First-principles data

## precursor complex for gas-phase conversion of WCl5 and Si(OH)(OSiH3)3 into W(OH)Cl4 and SiCl(OSiH3)3, doublet; second reactant: a molecular model of a lone silanol; surface modeled: silica
ωB97M-V//ωB97X-D3(BJ) results
remark: not checked against measurements; strong spin-orbit coupling is left out
relative enthalpy at 298 K (vs. separated reactants): -87.7 kJ/mol

## Mn substituting for Co at the coincidence interface of Si-terminated CoSi2(111) with β-Si3N4(0001), substituting on the most open Co site, one solute atom per 0.49 nm², matched at 4:1 surface cells, rotated by 0°, Si3N4 strained by -1.2% and -1.2%
r²SCAN results
remark: not checked against measurements; an idealized interface, with no sites tried inside the Si3N4
ΔE_seg from a substitutional site in bulk CoSi2 (negative = attractive): -0.59 eV

## Pca2_1 HfO2:(Al,Ce) with 6.25% Al and 3.12% Ce on the cation sublattice and 1.56% charge-compensating V_O on the O sublattice, σ = 0, one Hf29Al2CeO63 SQS supercell, coherent polarization reversal with polar/spacer layer exchange
GGA-PBEsol results
remark: not checked against measurements; another path to the same state is lower
transition-state energy for polarization switching, relative to the initial polar state: 75.1 meV per formula unit

## Ag5Pb2O6 (P-31m), DFT-r2SCAN optimised crystal structure
HSE06 + Boltzmann transport with a constant relaxation time results
remark: the same calculation in r2SCAN missed its lab check on Hall coefficients for a constant mean free path
low-field Hall coefficient R0 for H ∥ a at T = 295 K: -7.39 ×10⁻¹⁰ m³/C
ordinary weak-field Hall coefficient at 295 K with the field along the c axis (negative for electron-like carriers): -12.7 ×10⁻¹⁰ m³/C
orientationally averaged weak-field ordinary Hall coefficient at 295 K: -9.14 ×10⁻¹⁰ m³/C

## amorphous carbon-doped silicon oxide (SiCOH) with a methyl/Si molar ratio of two thirds (represented by Si27C18O45H54), reaction Si-CH3 + HF → Si-F + CH4 of one molecule with one Si-CH3 bond, TS at a single typical site (before reaction: bond length 1.83 Å, Si under attack with 3 O and 1 C neighbors, departing C with 3 H and 1 Si at 108°, 111° and 113° to the bond)
r²SCAN+rVV10 results
remark: the glass is a bond-switching model
imaginary frequency ωi of the unstable mode in an otherwise rigid glass: 721 cm-1
d(Si–C) between the attacked and leaving atoms: 2.07 Å
distance from the molecule-derived F to the attacked Si site: 1.93 Å
distance between the F of the molecule and the transferred H: 1.23 Å
distance d(C–H) between the leaving and transferred atoms: 1.30 Å

## the gas-phase dissociation Ga(NEtMe)3 → Ga(NEtMe)2 + NEtMe
PBE0-D3(BJ)//ωB97X-D3(BJ) results
remark: not checked against measurements
bond dissociation energy (BDE) at 0 K: 2.97 eV

## H-covered Si(001)-2×1, strained by +3.0% in its plane, reaction GeH4(g) + H* → GeH3* + H2(g) (exchange with a surface group; the two bonds swap partners) at a surface Si atom, surface cell area 2.51 nm²
HSE06-D3(BJ)//r²SCAN+rVV10 with a ωB97M-V cluster correction results
remark: not checked against measurements
energy of adsorption before reaction, with negative values for bound states: -0.29 eV
overall reaction energy, from separated reactants to separated products: -0.25 eV
pre-desorption reaction energy, from separated reactants to adsorbed products: -0.27 eV
desorption energy of the gaseous product: 0.02 eV

## interstitial H near the interface of Si4O5N2 on Si(001), 0.9 Å into the Si from interface 1, bonded to 1 N at charge +1, bonded to 1 Si at charge -1
HSE results
remark: one site in one model; a metastable level; a lower state of another sort isn't counted; this method missed its lab check
(0/-1) charge transition level above the Si VBM: 0.35 eV
EC − Et (0/-1, Si): 0.78 eV
thermodynamic transition level ε(0/-1) relative to the valence band maximum of amorphous Si4O5N2: 2.84 eV
depth of the (0/-1) defect level below the conduction band edge of amorphous Si4O5N2: 3.16 eV

## gas-phase dissociative ionization e⁻ + GeF4(NCMe) → GeF4 + MeCN⁺ + 2 e⁻, NCMe: acetonitrile
PBE0-D3(BJ)//ωB97X-D3(BJ) results
remark: not checked against measurements
thermodynamic energy threshold E_thr at 0 K: 12.10 eV

## 4H-SiC (P63mc), substitutional N on the C site adjacent to substitutional B on the C site, 4H polytype, charge 0, on the C site with 4 Si at 1.89 Å and the C site with 4 Si at 1.88 to 1.90 Å, atom: N with 4 Si at 1.88 to 1.95 Å, part of the defect
HSE06 ΔSCF on r²SCAN geometries results
remark: such values missed their lab check
N 1s core-level binding energy shift relative to substitutional N on the C site in charge state +1: -0.53 eV

## free-standing (-111) slab of monoclinic (P21/c) HfO2 with 6 cation layers, bare, doped with 1 Si for Hf per 44 Å² cell, dopants in the outermost cation layer
r²SCAN on r²SCAN+rVV10 geometries results
remark: not checked against measurements
Si solution energy E_sol (α-cristobalite as source, monoclinic HfO2 as by-product): 1.111 eV per Si
dopant-induced shift in the vacuum-level step ΔE_vac (dopant side minus far side): 0.77 eV

## polar orthorhombic (Pca21) HfO2, clamped to the polar phase's (111) plane at -3% biaxial strain, in its own lowest orientation
DFT-LDA results
remark: not checked against measurements
total energy relative to the ferroelectric orthorhombic (Pca2_1) film: -0.8 meV per formula unit

## gaseous Ta(O)H(OiPr)2⁺, doublet, rearranged, cation of: hydridodiisopropoxooxotantalum
ωB97X-D3(BJ) results
Ta partial atomic charge (Hirshfeld): 0.95 e
Hirshfeld Nα − Nβ for the Ta atom: 0.98

## gaseous CoCl2(OH2)⁺, quintet, cation of: aquadichlorocobalt
PBE0-D3(BJ)//ωB97X-D3(BJ) results
remark: the triplet is spin-contaminated, so the true gap may differ much
electronic energy of the triplet state with respect to the quintet state: 0.57 eV

## a-InGaZnO (In:Ga:Zn = 10:1:1), O atom (bonded to 3 In and 1 Ga; 3.52 Å from the defect) at an O vacancy (charge +2; the missing O was bonded to 3 In and 1 Zn; nearest metals Zn at 2.1 Å, In at 2.2 Å, In at 2.3 Å, In at 2.3 Å and Ga at 3.4 Å)
HSE06 on r²SCAN geometries results
remark: such values missed their lab check; a learned potential made the glass
electric quadrupole coupling constant C_Q of the O-17 nucleus: -2.68 MHz

## the aqueous reaction H3PO4 + GeCl(OH)2(OGeH3) → P(O)(OH)2(OGeCl(OH)2) + GeH3(OH), undissociated molecules at 1 mol/L in pure water, no explicit solvent
DLPNO-CCSD(T)/CBS//B3LYP-D4 plus ωB97M-V/SMD solvation results
remark: checked against only a few measurements
ΔG at 25 °C: 10.8 kJ/mol

## BPSG with an atomic ratio B:P:Si = 3:2:14 (modeled as Si28B6P4O75), reaction P=O + H2O → P(OH)-OH of one molecule with one P=O bond, for one 1.46 Å P=O bond chosen for a low-energy transition state, attacked P bonded to 4 O, double-bonded O to 1 P
r²SCAN on r²SCAN+rVV10 geometries results
remark: the same calculation in r2SCAN+rVV10 missed its lab check on reaction energies; the glass is a bond-switching model; other bonds change too
E(product) − E(empty glass) − E(free molecule): 0.13 eV

## Ga0.75Sc0.25N (wurtzite), Gd content 8.33% of cation sites, zero external stress, single Ga32Sc12Gd4N48 SQS cell, concerted ferroelectric switching via layered hexagonal geometry
r²SCAN+rVV10 results
remark: this method missed its lab check; real films switch at far lower fields
forward intrinsic coercive field (maximum-slope estimate from the switching path): 22.2 MV/cm
backward intrinsic coercive field (maximum-slope estimate from the switching path): 21.5 MV/cm

## homogeneous gas-phase protolytic reaction between WF6 and N2H4 producing W(NH2NH)F5 and HF
transition-state theory with Eckart tunneling on r²SCAN-D4//ωB97X-D3(BJ) results
remark: the same calculation in ωB97M-V missed its lab check on rates
log10 of the high-pressure-limit rate constant (cm³ molecule⁻¹ s⁻¹) at 100 °C: -22.9
log10 of the high-pressure-limit rate constant (cm³ molecule⁻¹ s⁻¹) at 200 °C: -21.0
log10 of the high-pressure-limit rate constant (cm³ molecule⁻¹ s⁻¹) at 300 °C: -19.7
log10 of the high-pressure-limit rate constant (cm³ molecule⁻¹ s⁻¹) at 400 °C: -18.8

## β-Si3N4(0001) termination carrying 6.0 NH2 + 6.0 NH per nm², C atom (in C4H14N3Zr; bonded to 3 H and N; one of 4 alike) of the adsorbed product of the step N-Zr(NMe2)3* + NH3 → N-Zr(NH2)(NMe2)2* + HNMe2 (earlier: Zr(NMe2)4 binds at N-H and loses NMe2 as HNMe2), adsorbed at a surface density of 0.67 × 10¹⁴ per cm²
r²SCAN on r²SCAN+rVV10 geometries results
remark: the product may have lower forms
ground-state partial charge on C from Bader analysis: 0.37 e
Bader charge of C with the core hole (hole charge included): -0.76 e
ΔN_Bader of the adsorbate (core-hole state minus ground state, overestimates charge transfer): 0.11
range (max − min) of C 1s shifts over like atoms in the initial-state approximation: 0.31 eV

## Mg-doped polar orthorhombic HfO2 (Pca2₁) with Mg on 3.12% of cation sites and charge-compensating vacancies on 1.56% of O sites, (111) layer under equibiaxial strain of +2%, one Hf31MgO63 special quasi-random cell, domain-wall-free switching through Pbcm with oxygen displaced across the cation layers
r²SCAN+rVV10 results
mean anion displacement between the two polarization states, relative to the cations: 0.747 Å
Z* of an anion averaged over its travel: -2.02 e

## antipolar orthorhombic (Pbca) Hf0.5Zr0.5O2 co-doped with 12.5 cat.% Y and 12.5 cat.% Ta, stress-free, Hf12Zr12Y4Ta4O64 SQS supercell, one configuration
HSE06 on r²SCAN+rVV10 geometries results
remark: not checked against measurements
computed bandgap (counting any defect levels): 5.11 eV

## the reaction MoO2(NH3)Br* → MoO2(NH3)* + Br* on Mo/N-terminated β-Mo2N(001)
rev-vdW-DF2 results
remark: this method puts whole depositions too far uphill
ΔE of reaction with adsorbates at infinite separation: -0.53 eV

## annealed hcp Ru(11-20) surface with 3.8 randomly deposited Cl atoms per nm², average of 2 samples, 80 Å² surface supercell
PBEsol + Boltzmann transport results
remark: the same calculation in r2SCAN missed its lab check; the samples are probably one ordered structure
complement of the specularity parameter, 1 - p (0 for specular scattering): 0.774
resistivity size-effect coefficient per surface, Δρ × t, thick-film limit, average over current directions: 5.99 μΩ cm nm
thickness-normalized surface resistivity contribution, Δρ·t per surface, thick film, [0001] current direction: 3.12 μΩ cm nm
thickness-normalized surface resistivity contribution, Δρ·t per surface, thick film, [1-100] current direction: 8.86 μΩ cm nm

## Zn-Zr co-doped wurtzite AlN with 16.7% Zn and 16.7% Zr on the cation sites, (0001) film, equibiaxial strain +3%, one SQS realization (Al32Zn8Zr8N48), single polarization domain
r²SCAN+rVV10 results
remark: not checked against measurements
stiffness tensor element c11: 282 GPa
stiffness tensor element c12: 117 GPa
stiffness tensor element c13: 116 GPa
stiffness tensor element c33: 205 GPa
stiffness tensor element c44: 107 GPa

## thermal ALD of Rh on Rh(111) from RhH(CO)4, then NH3, then H2, doses: 10 Pa for 2 s then 100 Pa for 10 s then 100 Pa for 10 s, with 5 s purges
a mean-field microkinetic model on r²SCAN+rVV10//rev-vdW-DF2 (worse than guessing on published processes) results
remark: this model missed its lab check; the model has no sink for the precursor's carbon, so any that stays limits growth; the slab's lower magnetic state isn't used; unlimited, CVD-like growth from an endless supply of gas, with solid C favoured
net growth per cycle (GPC) of Rh at 200 °C: 640 atoms/nm²

## HCO_ads → CO_ads + H_ads on silicon-terminated tetragonal WSi2(112)
optB88-vdW//rev-vdW-DF2 results
remark: the same calculation in rev-vdW-DF2 missed its lab check
barrier height from the adsorbed reactant to the transition state: 1.22 eV

## Al-doped polar orthorhombic HfO2 (Pca2₁) with Al on 6.25% of cation sites and charge-compensating vacancies on 1.56% of O sites, (111) layer under equibiaxial strain of +2%, one Hf30Al2O63 special quasi-random cell, domain-wall-free switching through Pbcm with oxygen displaced across the cation layers
HSE06 on r²SCAN+rVV10 geometries results
computed bandgap (at the transition state): 5.15 eV

## gas-phase dissociative ionization e⁻ + nHexNH2 → NH2CH2CH2CH2CH2⁺ (rearranged) + C2H5 + 2 e⁻, parent molecule: hexylamine
ωB97M-V//ωB97X-D3(BJ) results
thermodynamic energy threshold E_thr at 0 K: 8.82 eV

## V_O in TaN(001)/a-Al2O3/TaN(001) with 4.8×10¹⁴ cm⁻² extra O, 2.0 Å from the terminating plane of the electrode at interface 1, local bonding 2 Al + 1 Ta, density per area 8.0×10¹³ cm⁻²
GGA-PBEsol results
remark: one site in one model; includes another atom's leaving its site
Bader electron transfer from the defect to the electrode: 0.81

## pristine TiN(100), surface Ti atom (bonded to 5 N, and to O of the adsorbate; 0.1 Å below the adsorbate-free surface's top heavy atom; one of 2 alike) beside reacted CF3COOH (split into C2F3O2 (on Ti) and H (on N)), adsorbed at a surface density of 0.86 × 10¹⁴ per cm²
RPBE ΔSCF on r²SCAN+rVV10 geometries results
remark: its lab check passed, but had no case like this; other products may be lower
Ti 2p3/2 binding energy shift relative to the substrate peak: 0.18 eV

## an interstitial O2 molecule in amorphous InGaZnO4, at a site beside a void where it rests at charge 0 as a triplet O2 molecule, with O bonded to no metal, and O bonded to no metal, Fermi level at the conduction band minimum, against O2 gas
r²SCAN results
remark: a learned potential made the glass; not checked against measurements, and a related check on crystals missed; without dispersion; one site in one model
formation energy in charge state 0: -0.05 eV